DFT results

AlOCl (Pmmn, no. 59), free-standing 2D crystal, thickness of 3 layers | PBE+D3(BJ) | mean NN distance 2.013 angstrom | distance between the outermost atomic planes 20.75 angstrom | average layer spacing d_avg 7.865 angstrom
W₃Mo₄(110) slab (C2/m, no. 12), 4.3 Å thin film | r²SCAN (remark: doubtful: it includes the strain energy of another functional's geometry) | surface energy 3.3 J m⁻²
Ta₂W₂O₁₁ (R3̄m, no. 166) | PBE+D3(BJ) | CBM effective mass 0.70 m₀
In₃As₂Sb(112̄0) slab (P3m1, no. 156), 6.6 Å thin film | PBEsol | E_vac − E_VBM 4.8 eV
chalcopyrite CdSiAs₂ (I4̄2d, no. 122) | AM05 (remark: doubtful: it includes the strain energy of another functional's geometry) | formation energy from the elements -0.1 eV/atom; vs measured: formation enthalpy = -74.5 kJ/mol
ordered PtS₀.₄Se₁.₆ (P3̄m1, no. 164), Se_S⁰ center, 45-atom supercell, referenced to the pure elements | r2SCAN+rVV10 (remark: doubtful: it includes the strain energy of another functional's geometry) | defect formation enthalpy ΔH_f 0.1 eV
In₂AlP₃(010) slab (Cc, no. 9), 7.0 Å thin film | HSE06@PBE | calculated electronic band gap 2.2 eV
NaSbO₂(001) slab (C2/c, no. 15), 10.9 Å thin film | r²SCAN | surface energy 0.5 J m⁻²